First-principles data

Task: estimate the PBE0 result for Zn3Mg2S4Se in No. 119.
Answer: computed minimum direct energy gap 4.159 eV, Voigt–Reuss–Hill shear modulus 26.32 GPa, Young's modulus (Voigt–Reuss–Hill average) 69.72 GPa, elastic stiffness constant C11 111.8 GPa, elastic stiffness constant C12 30.98 GPa and elastic stiffness constant C13 54.97 GPa

Q: What does DFT (LDA) give for SiGeS4 in No. 88?
A: The lowest q = 0 optical phonon frequency ν_opt (minus sign if imaginary) is 48.04 cm-1.

Task: estimate the DFT (LDA) result for InZn3Zr2 in No. 25.
Answer: ΔEf -0.35 eV atom⁻¹

Task: estimate the DFT-PBEsol result for Bi3AgO6 in No. 10.
Answer: lowest q = 0 optical phonon frequency ν_opt (minus sign if imaginary) 53.65 cm-1

Q: What does DFT (r2SCAN) give for WMgO4 in No. 88?
A: The ε(0) is 18.8.
In the lab, WMgO4 (P2/c) shows a static permittivity of 18 (298 K, eps11 component, 5-500 kHz).

Task: estimate the PET-OMAD-S (machine-learned potential) result for ZnCdMg2Te4 in No. 38.
Answer: ΔEf -0.59 eV atom⁻¹

Q: What does DFT-PBEsol give for GaAlAg2SSe3 in No. 1?
A: The ΔEf is -0.53 eV atom⁻¹.

Q: What does r2SCAN+D3(BJ)-ATM give for ZnPdCaGe in No. 160?
A: The average volume per atom is 20.3 Å³ per atom.

Task: estimate the DFT-PBEsol result for TlAgI2 in No. 140 (remark: without LO-TO splitting).
Answer: highest optical phonon frequency at Γ 137 cm-1

Q: What does DFT (r2SCAN) give for PbSnIn2 in No. 119 (+2% uniaxial strain along [010], other dimensions held)?
A: The average nearest-neighbor distance ⟨dNN⟩ is 3.376 Å, the shortest In nearest-neighbour distance is 3.376 Å and the largest In–ligand distance in the first coordination shell is 3.615 Å.

Q: What does WC give for ZnPdAgMg in No. 216?
A: The ΔEf is -0.41 eV atom⁻¹.

Task: estimate the r2SCAN+D3(BJ) result for Al3GaAs3Sb in No. 160.
Answer: CBM effective mass 0.16 m₀

Q: What does vdW-DF-cx give for SnCuNi2 in No. 139?
A: The average DOS within approximately ±0.2 eV of the Fermi level is 0.598 states/eV per atom and the avg. Fermi velocity vF is 5.020 10⁵ m/s.

Q: What does DFT (r2SCAN) give for AlAgZr in No. 187?
A: The in-plane ρ0 × λ (⊥ c) is 19.32 10⁻¹⁶ Ω m² and the c-axis resistivity–mean free path product is 10.73 10⁻¹⁶ Ω m².

Task: estimate the PET-OMAD-S+D3(BJ) (machine-learned potential) result for Zn4BeS4Se in No. 160.
Answer: elastic stiffness constant C44 29.22 GPa, Hill-averaged Poisson ratio 0.313, longitudinal wave velocity of the polycrystalline aggregate 5.420 km/s, polycrystalline transverse sound velocity 2.827 km/s and elastic Debye temperature θD 357.4 K

Q: What does GFN1-xTB (tight binding) give for Mo3S3Se2Te in No. 156 (remark: doubtful: it relaxed to a cell whose proportions differ from the given one's by over 8%; without LO-TO splitting)?
A: The highest optical phonon frequency at Γ is 356 cm-1.